DFT results

At the DFT-PBE level, the (11-20) surface of K2Sn2AsSb [P3m1] (8.7 Å film) shows an E_surf of 0.31 J/m².
According to RPBE, TiTaW2 [P-3m1] has a DOS within ~0.4 eV of E_F of 1.023 states/eV per atom.
At the rSCAN level, the (110) surface plane of tetragonal GaAgS2 (8.2 Å thick film) shows a valence band maximum below the vacuum level of 6.26 eV.
According to PET-OMAD-S (machine-learned potential), Bi substituting for Si in Ni4GeSi [Pmn21] (1 in 4) has a substitution energy E_sub of 3.09 eV.
According to SCAN, the (100) surface plane of gallium aluminum antimonide (Ga2Al3Sb5) [Imm2, No. 44] (8.7 Å thick film) has an E_vac − E_CBM of 4.05 eV.
At the LDA (VWN) level, Sr3Li intermetallic [Fm-3m, No. 225] shows a calculated bandgap energy of 0.00 eV.
According to DFT-PBE, a (001) film of NiSi (about 8 Å thick) has a DOS within ~0.2 eV of E_F of 0.524 states/eV per atom.
According to PET-OMat-S (machine-learned potential), titanium chromium nitride (TiCrN2) [P-6, No. 174] has a Hill shear modulus of 117.3 GPa, a Young's modulus E in the Hill approximation of 302.1 GPa, an elastic stiffness c11 of 403.2 GPa, an elastic stiffness c12 of 212.1 GPa, an elastic stiffness c13 of 102.7 GPa and an elastic stiffness c33 of 493.8 GPa.